Calculated properties

According to DFT (PBEsol), ReNi5Al in P4/mmm (on the lattice of MnNi5Al) has a bulk modulus K of 218 GPa.

At the HSE12s level, Mg4SSe2Te in C222 (-1.6% uniaxial strain parallel to [001]) shows a calculated E_gap of 3.20 eV.